Y_Mo in a-MoN, arithmetic mean over sites; RPBE on r²SCAN geometries (remark: not checked against measurements; a learned potential made the glass; the glass settled further at some sites; only 2 sites gave a value; sites were chosen for an easy hop of the host's atom); attractive interaction energy with a neighbouring Mo vacancy (negative if repulsive): 1.40 eV; excess activation energy of vacancy-mediated hopping over Mo's own (hop barrier difference less vacancy binding): -2.27 eV